crystal, symmetry, case, theory, remark, result, experiment
orthorhombic HfO8Zr3, C222, -, HSE06, -, computed E_gap 5.66 eV, -
InSbTe3, Immm, -, PBE, -, electronic DOS in a window of about ±0.2 eV centered on the Fermi energy 0.399 states/eV per atom, -
hexagonal HfN, P6_3/mmc, -, PBE, doubtful, Fermi-surface average of vF 5.028 10⁵ m/s, -
NiAg, R-3m, at 1.5 GPa, PBEsol, -, lowest zone-center optical phonon frequency (negative if imaginary) 117.1 cm-1, -
wurtzite BP, -, -, r2SCAN, -, density ρ 2.981 g/cm^3; mean nearest-neighbour distance 1.957 Å; a 3.188 Å; c 5.290 Å; average distance from the P site to its 4 nearest neighbors 1.963 Å, BP (F-43m): density 2.9 g/cm³
monoclinic GeSi3Ti4, P2/m, "+2.4% equibiaxial strain in (001), other strain components zero", optB88-vdW, -, electronic DOS in a window of about ±0.2 eV centered on the Fermi energy 0.545 states/eV per atom, -
tetragonal O4TiZr, P4/nbm, -, MACE-MPA-0 (machine-learned potential), -, volume 10.9 Å³/atom, -
rhombohedral BiFeO3, R3c, -, PBE0, -, computed Eg (direct) 4.091 eV; maximum site-projected spin moment 4.132 Bohr magnetons, "ordered moment 3.75 μB (R3c, for Fe)"